DFT results

With r²SCAN, we obtain for monoclinic GaPd₂Sc₂ in C2/c, monoclinic a unscreened plasma energy of free electrons of 2.61 eV, a least unscreened plasma energy over polarisations of 2.36 eV, a lowest plasmon of 12.52 eV, a plasmonic quality −ε1/ε2 at 633 nm of 0.34, a sunlight absorbed by an opaque piece of 41 % and a daylight through a 10 nm film of 35 %.